Task: estimate the DFT-r2SCAN result for Sc4Pt7Ge6 (Im-3m).
Answer: negative of the reaction energy for N2 uptake 3.71 eV per molecule and N2 mass uptake (step 1) 1.4 %